{"compound": "AlCNb3", "space_group": "Pm-3m, cubic", "method": "r²SCAN", "remark": "the magnetic order is undecided", "largest atomic moment [μB]": 0.16, "magnetisation [T]": 0.16, "size of the spin polarisation at Fermi level [%]": 1, "lead of parallel spins over the best other order [meV per magnetic atom]": 1}